Calculated properties

compound, space group, case, functional, remark, net unpaired spin inside the atomic Voronoi polyhedron [electrons]
m-hafnia, -, "Ag-for-Hf substitution, charge +2, spin 1/2, about C1 symmetry, nucleus: Hf with 7 O at 2.01 to 2.28 Å, 2.2 Å from the atom with the most spin, mean of 2 alike", PBEsol on HSE06 geometries, -, -0.008
silicon-I, -, "Te–Sb complex (Te_Si–Sb_Si), charge 0, spin 1/2, about C3v symmetry, nucleus: Si with 4 Si at 2.34 to 2.36 Å, 5.75 Å from the atom with the most spin, mean of 3 alike", PBEsol on HSE06 geometries, the cell is far too small for this state, 0.005
4H-SiC, P63mc, "Ga on Si's site next to O on C's site, 4H polytype, charge 0, spin 1/2, on the hexagonal site of Si and the quasi-cubic site of C, about C1 symmetry, nucleus: C with 4 Si at 1.88 to 1.89 Å, 4.58 Å from the atom with the most spin", r2SCAN on HSE06 geometries, -, 0.018